First-principles data

formula, system, functional, remark, result
gas-phase reaction InH2(OEt) → InH2 + OEt, -, ωB97M(2)//PBE0-D3(BJ), not checked against measurements, bond-breaking enthalpy at 298 K 333.9 kJ mol⁻¹
gas-phase reaction WO2Br2 → WOBr2 + O, -, r²SCAN-D4//PBE0-D3(BJ), not checked against measurements; a ground state's spin is unsure, bond-breaking enthalpy at 298 K 698.7 kJ mol⁻¹
gas-phase reaction AlCl2(O2CH) → AlCl2 + O2CH, -, ωB97M-V//PBE0-D3(BJ), not checked against measurements, "bond-breaking enthalpy at 298 K 577.5 kJ mol⁻¹; ΔG (298 K, 1 bar) 521 kJ mol⁻¹; ΔG (500 K, 1 bar) 482 kJ mol⁻¹; ΔG (700 K, 1 bar) 444 kJ mol⁻¹"
the gas-phase reaction PdCl2 → PdCl + Cl, -, ωB97M-V//PBE0-D3(BJ), not checked against measurements; spin-orbit coupling is treated only roughly, "bond-breaking enthalpy at 298 K 198.7 kJ mol⁻¹; ΔG (298 K, 1 bar) 161 kJ mol⁻¹; ΔG (500 K, 1 bar) 134 kJ mol⁻¹; ΔG (700 K, 1 bar) 108 kJ mol⁻¹"
the gas-phase reaction ScCl2(OSiMe3) → ScCl2 + OSiMe3, -, r²SCAN-D4//PBE0-D3(BJ), not checked against measurements, bond-breaking enthalpy at 298 K 544.0 kJ mol⁻¹
gas-phase reaction ZnCl(iPr-amd) → ZnCl + iPr-amd, "iPr-amd: N,N'-diisopropylacetamidinato", ωB97M-V//PBE0-D3(BJ), "not checked against measurements; unsure, as CCSD(T) disagrees", "bond-breaking enthalpy at 298 K 367.7 kJ mol⁻¹; ΔG (298 K, 1 bar) 316 kJ mol⁻¹; ΔG (500 K, 1 bar) 279 kJ mol⁻¹; ΔG (700 K, 1 bar) 241 kJ mol⁻¹"
the gas-phase reaction Ti(C5Me5)(OtBu)3 → Ti(C5Me5)(OtBu)2 + OtBu, -, ωB97M-V//PBE0-D3(BJ), not checked against measurements, "bond-breaking enthalpy at 298 K 351.3 kJ mol⁻¹; ΔG (298 K, 1 bar) 287 kJ mol⁻¹; ΔG (500 K, 1 bar) 242 kJ mol⁻¹; ΔG (700 K, 1 bar) 198 kJ mol⁻¹"
gas-phase reaction ZrCpMe3 → ZrCpMe2 + Me, -, CCSD(T)//PBE0-D3(BJ), not checked against measurements, bond-breaking enthalpy at 298 K 301.6 kJ mol⁻¹
gas-phase reaction NiMe2(cod) → NiMe(cod) + Me, "cod: 1,5-cyclooctadiene", ωB97M-V//PBE0-D3(BJ), "unsure, as CCSD(T) disagrees", "bond-breaking enthalpy at 298 K 174.2 kJ mol⁻¹; ΔG (298 K, 1 bar) 118 kJ mol⁻¹; ΔG (500 K, 1 bar) 81 kJ mol⁻¹; ΔG (700 K, 1 bar) 45 kJ mol⁻¹"
gas-phase reaction HfCl3Br → HfCl2Br + Cl, -, ωB97M-V//PBE0-D3(BJ), not checked against measurements, "bond-breaking enthalpy at 298 K 502.7 kJ mol⁻¹; ΔG (298 K, 1 bar) 460 kJ mol⁻¹; ΔG (500 K, 1 bar) 431 kJ mol⁻¹; ΔG (700 K, 1 bar) 403 kJ mol⁻¹"
gas-phase reaction Ga(OH)2 → Ga(OH) + OH, -, PBE0-D3(BJ), not checked against measurements, bond-breaking enthalpy at 298 K 212.2 kJ mol⁻¹; entropy change of the reaction at 298 K and 1 bar 139 J/(mol K)
the gas-phase reaction SiCl2(SMe2) → SiCl2 + Me2S, -, PBE0-D3(BJ), not checked against measurements, bond-breaking enthalpy at 298 K 85.5 kJ mol⁻¹; entropy change of the reaction at 298 K and 1 bar 154 J/(mol K)
gas-phase reaction Hf(SiH3)(OMe)3 → Hf(SiH3)(OMe)2 + OMe, -, r²SCAN-D4//PBE0-D3(BJ), not checked against measurements, bond-breaking enthalpy at 298 K 497.8 kJ mol⁻¹
gas-phase reaction In(NH2) → In + NH2, -, PBE0-D3(BJ), not checked against measurements; spin-orbit coupling is treated only roughly, bond-breaking enthalpy at 298 K 289.7 kJ mol⁻¹; entropy change of the reaction at 298 K and 1 bar 107 J/(mol K)
gas-phase reaction Al(iPr-fmd)3 → Al(iPr-fmd)2 + iPr-fmd, "iPr-fmd: N,N'-diisopropylformamidinato", PBE0-D3(BJ), not checked against measurements, bond-breaking enthalpy at 298 K 454.8 kJ mol⁻¹; entropy change of the reaction at 298 K and 1 bar 260 J/(mol K)
gas-phase reaction LaF2 → LaF + F, -, ωB97M(2)//PBE0-D3(BJ), not checked against measurements, bond-breaking enthalpy at 298 K 640.4 kJ mol⁻¹